First-principles data

With HSE06, we obtain for RbAuO [I4/mmm, #139] an elastic constant C44 of 7.46 GPa, a Poisson's ratio (Hill average) of 0.311, a longitudinal speed of sound in a polycrystal of 2.552 km/s, a transverse speed of sound in a polycrystal of 1.337 km/s and an elastic Debye temperature of 152.9 K.
With PET-MAD-S 1.6 (machine-learned potential), we obtain for TaW2Mo4 [I4mm, #107] an elastic constant C44 of 94.61 GPa, a Poisson's ratio (Hill average) of 0.285, a longitudinal speed of sound in a polycrystal of 4.850 km/s, a transverse speed of sound in a polycrystal of 2.659 km/s and an elastic Debye temperature of 349.4 K.
Calculations on CoPt2Ni [I4/mmm, #139] with EAM (force field) yield an elastic constant C44 of 91.22 GPa, a Poisson's ratio (Hill average) of 0.375, a longitudinal speed of sound in a polycrystal of 4.292 km/s, a transverse speed of sound in a polycrystal of 1.918 km/s and an elastic Debye temperature of 275.8 K.
Calculations on Sr9Sn3O2 [P-3m1, #164] with MACE-MPA-0 (machine-learned potential) yield an elastic constant C44 of 24.85 GPa and a Poisson's ratio (Hill average) of 0.202.